Computed values

At the DFT-HSE06 level, arsenic vacancy (V_As) in the vicinity of the Al2O3/In0.5Ga0.5As(110) interface (9.1 Å from interface 2 toward the In0.5Ga0.5As bulk, bottom (110) In0.5Ga0.5As/Al2O3 boundary, bonds to 2 Ga + 2 In) (remark: one site in one model) shows a net spin polarization N↑ − N↓ in charge state -2 of 1 μ_B, a minimum cross-vacancy Ga-In distance, q = -2 of 2.73 Å and a largest local magnetic moment by Hirshfeld analysis, on In, charge state -2 of 0.20 μ_B.

At the DFT-HSE06 level, an O vacancy near the interface of orthorhombic HfO2(100) on amorphous SiO2 (0.6 Å into the amorphous SiO2 from interface 1, at a site bonded to 1 Hf + 1 Si) (remark: one site in one model) shows a net spin polarization N↑ − N↓ in charge state -1 of 1 μ_B, a minimum cross-vacancy Si-Hf distance, q = -1 of 4.84 Å and a largest local magnetic moment by Hirshfeld analysis, on Hf, charge state -1 of 0.40 μ_B.